Compound & Space group & System & Method & Remark & net μ$_{spin}$ per cell [Bohr magnetons] & Highest spin magnetic moment among all atomic sites [Bohr magnetons] \\
\hline
Ga4TeSe2S & P3m1 & neutral Ga vacancy (site 2 of 4), 32-atom cell & PBE+D4 & doubtful & 0.334 & 0.070 \\